DFT results

formula  space group  system  method  electron effective mass m* [m0]
CaZn2As2  P-3m1  -  WC  0.20
BN (boron nitride)  Fmm2  at 4 gigapascals  DFT-LDA  0.43
AlAs$_{2}$B  P$\bar{4}$m2  biaxial ε$_{∥}$ = -1%, (001) plane  r2SCAN meta-GGA  0.43
B1 magnesium sulfide  -  -  DFT (PBE)  0.34